Calculated properties

LAK on r²SCAN geometries predicts that an O atom (bonded to 1 In, 1 Ga and 2 Zn; 3.95 Å from the defect) at interstitial H (charge +1; as a hydroxyl; nearest metals Zn at 2.5 Å, In at 2.6 Å, Zn at 2.6 Å, In at 2.8 Å and In at 3.0 Å) in a-InGaZnO4 at a low density of 4.75 g/cm³ (remark: such values missed their lab check; a learned potential made the glass) has a ¹⁷O quadrupolar coupling constant C_Q of 2.62 MHz.
transition-state theory on optB88-vdW//r²SCAN+rVV10 predicts that the reaction BuSH → SBu* + H* (by S-H scission, opening one of the surface's Si-Si bonds; BuSH = butanethiol) on (2×1)-reconstructed Si(100) with each dimer capped by one OH and one H (OH groups all on the same side of the row) (1.18 nm² supercell, gas pressure 10 Pa) (remark: r2SCAN+rVV10 missed its lab check on sticking probabilities; with estimated vibrations) has a log10(k/s⁻¹) from the adsorbed state at 250 °C of -3.4.